Computed values

BeB2CN4 [Pmn21, #31], temperature: 900 by Boltzmann equation in the hybrid HSE06 → HSE06-BTE ⟨κl⟩ at 900 K 105.01 W/(m·K), smallest principal value of the HSE06 BTE lattice thermal conductivity tensor at 900 K 92.53 W/(m·K), κph anisotropy ratio (max/min, 900 K, HSE06-BTE) 1.25, phonon ⟨Γ/ω⟩ at 900 K (HSE06, BTE) 0.34 %, fractional contribution of the wave-like channel to κph at T = 900 K (BTE, HSE06 force constants) 1.21 %